First-principles data

With r2SCAN, we obtain for triclinic Sr₂RhZrO₆ (space group P1̄) a Sr 4d PDOS at E_F (states/eV/Sr atom) of 0.048, a Rh 4d PDOS at E_F (states/eV/Rh atom) of 2.07, a Zr 4d PDOS at E_F (states/eV/Zr atom) of 0.029 and an O 2p PDOS at E_F (states/eV/O atom) of 0.25.
With r2SCAN, we obtain for cubic Mg₁₃Ga₁₆ (space group I4̄3m) an interband ε_2 at 3 eV of 11 and an interband ε_2 at 5 eV of 1.8.